amorphous SiO2 with surface densities of 2.1 OSi(CH3)3 per nm² and 2.1 OH per nm², one impact of a neutral 50 eV Ar atom, normally incident, aimed 1.65 Å from H at height 1.5 Å and 0.92 Å from O at depth 1.2 Å, substrate temperature 0 K, depths relative to the highest substrate atom, negative above it by r2SCAN molecular dynamics (remark: the total energy wasn't well conserved; one trajectory, not a mean; a learned potential made the glass) → potential energy change at 0.8 fs -0.02 eV, potential energy change at 5 fs 0.03 eV, potential energy change at 9.2 fs 0.29 eV, potential energy change at 13.4 fs 0.98 eV, potential energy change at 17.6 fs 1.61 eV, potential energy change at 21.9 fs 2.52 eV
reconstructed clean monoclinic HfO2(001) in which each replaced O then gave way to 2 Cl, at 5.7 per nm², recoil ejection of HfCl from the surface, centre-of-mass kick of 10.42 eV on HfCl along the outward normal, anchored by 2 Hf-O and 3 Hf-Cl bonds, Hf 2.26 Å under the highest atom, 1.06 nm² cell, 0 K, one trajectory, fragment defined as the kicked atoms plus attached ligands, excluding any that came off by r2SCAN molecular dynamics (remark: may be off, as the trajectory didn't conserve energy well) → rise of the departing fragment at a time of 17.04 fs 0.51 Å, rise of the departing fragment at a time of 38.04 fs 1.04 Å, rise of the departing fragment at a time of 63.63 fs 1.50 Å, rise of the departing fragment at a time of 103.21 fs 2.00 Å, rise of the departing fragment at a time of 161.8 fs 2.50 Å, rise of the departing fragment at a time of 239.96 fs 3.00 Å